First-principles data

tetragonal LaPdGa6 intermetallic in P4/mmm by r2SCAN -> volumetric mass density 7.25 g/cc, energy relative to competing phases -18 meV per atom, cohesive energy E_c 3.71 eV atom⁻¹, total density of states (TDOS) at E_F 0.30 per eV per atom
tetragonal Ca1 O4 in I4/mcm by r2SCAN -> volumetric mass density 2.68 g/cc, energy relative to competing phases 107 meV per atom, cohesive energy E_c 3.89 eV atom⁻¹
hexagonal strontium iron rhodium oxide Sr2FeRhO6 in P-6m2 by r2SCAN -> volumetric mass density 5.88 g/cc, energy relative to competing phases 47 meV per atom, cohesive energy E_c 5.10 eV atom⁻¹
cubic zinc nickel sulfide Zn3NiS4 in Pm-3m by r2SCAN -> volumetric mass density 5.07 g/cc, energy relative to competing phases 249 meV per atom, cohesive energy E_c 3.21 eV atom⁻¹
cubic Dy2MgRh intermetallic in Fm-3m by r2SCAN -> volumetric mass density 8.36 g/cc, energy relative to competing phases 139 meV per atom, total density of states (TDOS) at E_F 0.64 per eV per atom
monoclinic La2Pt3Bi intermetallic in P2_1/m, no spin by PBE -> volumetric mass density 12.06 g/cc, cohesive energy E_c 5.55 eV atom⁻¹, total density of states (TDOS) at E_F 0.58 per eV per atom
monoclinic Ba1 Bi1 I1 O2 in C2/m by r²SCAN+rVV10 -> volumetric mass density 6.76 g/cc, cohesive energy E_c 4.43 eV atom⁻¹
orthorhombic As1 Cs1 Mn4 Se3 in Amm2 by r²SCAN+rVV10 -> volumetric mass density 4.22 g/cc, energy relative to competing phases 35 meV per atom, cohesive energy E_c 3.77 eV atom⁻¹
cubic rubidium scandium indium fluoride Rb2ScInF6 in Fm-3m by r2SCAN -> volumetric mass density 3.83 g/cc, cohesive energy E_c 4.57 eV atom⁻¹
tetragonal lanthanum osmium germanide LaOsGe in P4/nmm by r2SCAN -> volumetric mass density 9.95 g/cc, energy relative to competing phases 83 meV per atom, cohesive energy E_c 5.86 eV atom⁻¹, total density of states (TDOS) at E_F 0.80 per eV per atom
tetragonal potassium gold selenide KAuSe2 in P4/mbm by PBE -> volumetric mass density 5.58 g/cc, energy relative to competing phases -28 meV per atom, cohesive energy E_c 2.89 eV atom⁻¹
orthorhombic rubidium silver oxide Rb3AgO2 in Ibam by r2SCAN -> volumetric mass density 4.59 g/cc, energy relative to competing phases 53 meV per atom, cohesive energy E_c 2.76 eV atom⁻¹